{"formula": "the reaction HF* + O* → OH* + F* on Ir(211)", "xc": "r2SCAN+rVV10//rev-vdW-DF2", "remark": "not checked against measurements", "reaction energy (each species adsorbed separately) [eV]": -0.73}